Simulation summary

MgInAl (space group Imma)
functional: AM05
heat of formation: 0.09 eV per atom

Zn4HgTeS4 (space group P1)
functional: DFT-r2SCAN
me*: 0.15 m0

ZnHg2CdTe4 (space group R3m)
functional: PET-OMAD-S (machine-learned potential)
G_Hill: 13.58 GPa
isotropic Young's modulus in the Voigt–Reuss–Hill (VRH) scheme: 36.78 GPa
C11: 63.68 GPa
C12: 32.60 GPa
C13: 28.36 GPa
C33: 72.42 GPa

AlSc2YN4 (space group Pmmm)
functional: rev-vdW-DF2
remark: doubtful: it includes the strain energy of another functional's geometry
heat of formation: -1.78 eV per atom